Formula  Space group  Method  Lowest zone-centre optic mode frequency (negative when imaginary) [1/cm]
CoRh₄Al₅  P4/m, #83  MACE-MPA-0 (machine-learned potential)  123.9